{"formula": "free-standing (100) slab of polar orthorhombic (Pca21) Hf₀.₅Zr₀.₅O₂ with 3 cation layers", "case": "clean slab, c as the polar axis, Hf layers alternating with Zr layers", "xc": "r2SCAN+rVV10", "remark": "not checked against measurements", "energy of the crystal that it was cut from relative to the bulk monoclinic (P21/c) phase [meV per cation]": 38.7}